Simulation summary

## monoclinic NiHf2P(010) (space group P2_1/m, no. 11), 5.3 Å film
DFT-HSE06 results
electronic DOS in a window of about ±0.2 eV centered on the Fermi energy: 0.744 states/eV per atom

## orthorhombic Ca3SiO (space group Imma, no. 74), S(O), 1 in 6
DFT-r2SCAN results
lattice constant a: 6.747 Å
b-axis length: 9.581 Å
c: 6.790 Å
⟨d⟩ from the doped site to its 6 NNs: 2.596 Å
lattice volume change on a per-atom basis: 5.831 %

## Pt3Ge2 (space group Cmcm)
DFT-PBEsol results
electronic DOS in a window of about ±0.4 eV centered on the Fermi energy: 0.384 states/eV per atom

## tetragonal ZnNiY2 (space group P4/mmm, no. 123)
HISS results
calculated electronic band gap: 0.00 eV

## trigonal ZnPbTe2 (space group P3m1, no. 156)
TASK results
effective mass of electrons: 0.15 m0

## orthorhombic MnMg2BaSe4 (space group Cmcm, no. 63), Kr(i)^{0}, 32-atom cell, from the pure elements
DFT-PBEsol results
E_f: 2.68 eV

## tetragonal Y4CNO2 (space group I4/mmm, no. 139), V(N)^{0}, 32-atom cell, from the pure elements
DFT-PBEsol results
E_f: 3.89 eV

## AlB2-type ZrB2 (space group P6/mmm), (10-11) surface, 12.9 Å film
DFT-PBEsol results
surface energy per unit area: 3.18 J m-2

## tetragonal Ti5S4 (space group I4/m, no. 87), Se(S), 1 in 12
DFT-r2SCAN results
substitution energy E_sub: 0.63 eV

## Ir2NiCu2Al5 (space group Amm2)
DFT-HSE06 results
electronic DOS in a window of about ±0.4 eV centered on the Fermi energy: 0.209 states/eV per atom

## trigonal Bi4As2S3 (space group P-3m1, no. 164), Se(As), 1 in 8
HSE06+D3(BJ) results
substitution energy E_sub: -0.39 eV

## monoclinic VYOSe2 (space group C2/m, no. 12), Vac(Y)^{0}, 30-atom cell
DFT-PBEsol results
electronic DOS in a window of about ±0.4 eV centered on the Fermi energy: 0.531 states/eV per atom
spin polarization around the Fermi energy: 86.21 %
total spin magnetic moment of the cell: 9.144 μB
largest on-site spin moment: 1.593 μB

## monoclinic In2Au2CuCo (space group C2/m, no. 12)
OFR2 results
calculated electronic band gap: 0.00 eV

## Sr2ScRuO6 (space group R-3), neutral O vacancy, 30-atom cell
DFT-r2SCAN results
remark: not the ground state
average outward displacement of the defect's nearest neighbors: 0.079 Å
maximum displacement of a host atom from its unrelaxed position: 0.441 Å

## orthorhombic Zr2O(110) (space group Pnnm, no. 58), 11.4 Å film
DFT-HSE06 results
remark: doubtful: it includes the strain energy of another functional's geometry
surface energy per unit area: 2.11 J m-2

## hexagonal Nb5Si3, Sb(Nb) (8-fold site), 1 in 20
PET-OMat-S (machine-learned potential) results
substitution energy E_sub: 3.03 eV